yttrium niobium oxide YNbO4 (No. 65); DFT-PBE; electron effective mass 0.82 m_e
magnesium cadmium selenide MgCd3Se4 (No. 38), uniaxially strained by -1.5% along [100]; HSE06@PBE; calculated band gap 1.64 eV
Cd2CoWO6 (P21/c); PBE+U; volume 12.0 Å³/atom
PbSiCSn (Pmm2); DFT-PBE (remark: doubtful: it includes the strain energy of another functional's geometry); formation energy 0.40 eV/atom